Computed values

## 4H-silicon carbide, Ti_Si–Vac_C complex, 4H polytype, charge -1, spin 1/2, on the hexagonal site of C and the quasi-cubic site of Si, about Cs symmetry, nucleus: C with 4 Si at 1.86 to 1.89 Å, 3.61 Å from the atom with the most spin, mean of 2 alike
r2SCAN on HSE06 geometries results
remark: in a test radical the isotropic part was over 25% off the all-electron value
¹³C isotropic hyperfine parameter a_iso: 7.21 MHz
dipolar ¹³C hyperfine coupling constant T (A∥ = a_iso + 2T): 1.82 MHz